Simulation summary

Formula & Case & Functional & Remark & Core-level O 1s binding energy (from the vacuum level of the adsorbate-free surface, calibrated to one measured line) [eV] & Core-level O 1s binding-energy shift (relative to the substrate's own line) [eV] \\
\hline
hydroxylated monoclinic HfO2(-111), with 2.3 terminal OH, 2.3 bridging OH and 2.3 H2O per nm² & surface O atom (bonded to H and Hf, and to Sn of the adsorbate; 0.1 Å below the adsorbate-free surface's top heavy atom; one of 2 alike) beside the adsorbed product of the step O-H* + Sn(NMe2)4 → O-Sn(NMe2)3* + HNMe2, coverage 0.76 per nm² & PBEsol ΔSCF on r2SCAN+rVV10 geometries & its lab check passed, but had no case like this; the product may have lower forms & 536.35 & 1.46 \\